Calculated properties

Formula & Case & Theory & Remark & ⁷¹Ga quadrupolar coupling constant C_Q [MHz] \\
\hline
amorphous InGaZnO4 (cooled at 270 K/ps) & Ga atom (bonded to 4 O at 1.80 to 1.95 Å), defect-free, quenched sample 4 & LAK on r2SCAN geometries & such values missed their lab check; a learned potential made the glass & 26.8 \\